Computed values

Formula, Symmetry, Method, Result
hafnium aluminum carbide (HfAlC₂), No. 166, GGA-PBE, average DOS within approximately ±0.2 eV of the Fermi level 0.538 states/eV per atom; Fermi-surface average of vF 4.565 10⁵ m/s
RbSe4I, F-43m, RPBE, average DOS within approximately ±0.2 eV of the Fermi level 1.997 states/eV per atom
La2WMoN6, Pmm2, SCAN, average DOS within approximately ±0.2 eV of the Fermi level 0.074 states/eV per atom
NbW2Al6, C222, RPBE, average DOS within approximately ±0.2 eV of the Fermi level 0.763 states/eV per atom